Calculated properties

formula  symmetry  case  method  remark  result
zircon-type ZrSiO₄  -  N-F pair (NO–FO), charge +1, spin 1/2, about Cs symmetry, nucleus: O with 1 Si at 1.62 Å and 2 Zr at 2.13 to 2.28 Å, 2.85 Å from the atom with the most spin, mean of 2 alike  r²SCAN on HSE06 geometries  in a test radical the isotropic part was over 25% off the all-electron value  ¹⁷O Fermi contact term -2.57 MHz; ¹⁷O dipolar hyperfine coupling T (A∥ = a_iso + 2T) -2.87 MHz
wurtzite GaN  P63mc  Be on Ga's site next to interstitial F, in its lowest form at each charge  DFT (r2SCAN)  the pair may not be bound; not checked against measurements  P_min (q = -2, EF at VBM), lowest principal value of the elastic dipole tensor Pij (P > 0 for expansion) -0.7 eV; intermediate principal value of the elastic dipole tensor (positive = expansive) for charge state -2, Fermi level at the VBM 1.4 eV; P_max(q = -2, EF = E_VBM), largest eigenvalue of the elastic dipole tensor (positive = expansion) 19.6 eV
non-crystalline In–Ga–Zn oxide with [In]:[Ga]:[Zn] = 2:3:1  -  O atom (bonded to 1 In, 1 Ga and 1 Zn; to 2 In, 1 Ga and 1 Zn without the defect; 2.61 Å from the defect) at interstitial H (charge -1; as a hydroxyl; nearest metals Zn at 2.4 Å, In at 2.5 Å, In at 2.5 Å, Ga at 2.7 Å and Ga at 2.7 Å)  LAK on r²SCAN geometries  such values missed their lab check; a learned potential made the glass; metals trap two of the electrons, and in HSE06 such forms are almost never as stable as charge +1  electric quadrupole coupling constant C_Q of the O-17 nucleus 4.29 MHz
HfZrO₄  Pc  La-Al pair (LaHf–AlHf), polar orthorhombic phase, Hf and Zr in alternate (001) planes, charge -1, spin 1/2, about C1 symmetry, nucleus: O with 1 Al at 1.88 Å, 1 Zr at 2.28 Å and 1 La at 2.60 Å, with the most spin  hybrid DFT (HSE06)  this charge is never the stable one  spin-up minus spin-down p occupation in the atom's PAW sphere 0.518 electrons